Calculated properties

Within r2SCAN meta-GGA, orthorhombic ordered YCo$_2$Si$_{0.5}$Ge$_{0.5}$As (Amm2) is found to have an avg. distance from Ge to its 5 NNs of 2.370 Å.